First-principles data

reaction Ta(CH3OH)N* → TaN* + CH3OH* on N-terminated ε-TaN(10-11) | r2SCAN+rVV10//rev-vdW-DF2 (remark: the same calculation in rev-vdW-DF2 missed its lab check; the barrier may be far too high, as the path may not begin at the reactant's lowest pose) | forward barrier E<sub>a</sub>,fwd, referenced to the adsorbed reactant: 1.22 eV